| formula | system | functional | remark | result |
|---|---|---|---|---|
| free-standing (001) slab of polar orthorhombic (Pca21) HfO$_{2}$ with 6 cation layers | polar axis c, with 2 × (O added as a peroxide) on each face per 26 Å² cell, faces named by its polarization as cut | r²SCAN+rVV10 | not checked against measurements; the film left that phase as it relaxed, and what it became depends on the search; rough, as the bare film leaves this phase | ΔE$_{rxn}$ for bare film + O$_{2}$ → surface peroxide, per O added (negative if exothermic) 0.228 eV |
| vacuum-separated Hf$_{0.5}$Zr$_{0.5}$O$_{2}$ (100) slab containing 8 cation planes and constructed from the tetragonal structure (space group P42/nmc) | alternating Hf/Zr planes, 2 F substituting for each of 1 O per 37 Å² per side, indexed to a 3.6 × 3.6 × 5.2 Å cell | r²SCAN+rVV10 | not checked against measurements; the bare film is only metastable; it may have no barrier to the lower form; only metastable | reaction energy ΔE$_{r}$ of the pristine film with HF, releasing H$_{2}$O, per O replaced by 2 F (negative if favourable) -3.239 eV; ionization energy shift with respect to the bare film (referenced to the bulk band edge, average of both faces) 1.14 eV |
| free-standing (011) slab of polar orthorhombic (Pca21) ZrO$_{2}$ with 8 cation layers | polar axis ∥ c, biaxial strain ε = -3%, 1 × (OH⁻ on the +P face, H⁺ on the −P face) added per 36 Å² surface cell | r²SCAN on r²SCAN+rVV10 geometries | not checked against measurements; the bare film is only metastable; it may have no barrier to the lower form; only metastable | reaction energy relative to the bare film per pair of charges added to the surfaces, with uptake of H$_{2}$O (negative if favorable) -4.221 eV |